Calculated properties

HISS predicts that O vacancy in the vicinity of the a-InGaZnO$_4$/a-Al$_2$O$_3$ interface (5.1 Å into the amorphous InGaZnO4 from interface 2, at a site bonded to 2 In + 2 Zn) (remark: one site in one model; shallow levels aren't counted; includes a wider rearrangement of the stack; a lower structure may be missing) has a stable charge with the Fermi level at the VBM of amorphous InGaZnO4 of 2 e and a stable charge with the Fermi level at the CBM of amorphous InGaZnO4 of 0.00 e.
DFT (r2SCAN) predicts that H-decorated O vacancy near the interface of amorphous SiO$_2$ on amorphous InGaZnO$_4$ (interface model 2) (0.4 Å into the amorphous SiO2 from interface 1) (remark: one site in one model; shallow levels aren't counted; the passivant doesn't stay bonded at the defect; includes a wider rearrangement of the stack; its depth differs with its charge) has a stable charge with the Fermi level at the VBM of amorphous InGaZnO4 of 3 e and a stable charge with the Fermi level at the CBM of amorphous InGaZnO4 of 1 e.